When CoNiCu4 (P2/m) is calculated with LDA (remark: doubtful: it includes the strain energy of another functional's geometry), the energy of mixing from NiCu2 and CoCu2 in the P-3m1 structure is 13.55 meV/atom.